DFT (PBEsol) run on Pt8GeSi7 (Pm) (remark: doubtful: it includes the strain energy of another functional's geometry) finished: E_f = -0.7 eV per atom
RPBE run on TiHf5N6 (P-3m1, No. 164) finished: E_f = -1.5 eV per atom
DFT (PBE) run on CrGeTe2 (Pnnm, No. 58) (remark: doubtful: it includes the strain energy of another functional's geometry) finished: E_f = 0.0 eV per atom
DFT (PBE) run on ordered PdSi0.5Ge0.5 (Pmc21, No. 26) (remark: doubtful: it includes the strain energy of another functional's geometry) finished: E_f = -0.4 eV per atom
revTPSS run on InGaP2 (Amm2) (remark: doubtful: it includes the strain energy of another functional's geometry) finished: E_f = -0.2 eV per atom
r2SCAN meta-GGA run on CaF2-type NiSi2 (remark: doubtful: it includes the strain energy of another functional's geometry) finished: E_f = -0.3 eV per atom; vs lab value: formation enthalpy = -20.7 kcal/mol (CaF2 type)
r2SCAN meta-GGA run on NbY3O7 (Cmcm, No. 63) (remark: doubtful: it includes the strain energy of another functional's geometry) finished: E_f = -3.7 eV per atom
DFT-LDA run on Hf3Sb (P63/mmc) (remark: doubtful: it includes the strain energy of another functional's geometry) finished: E_f = -0.3 eV per atom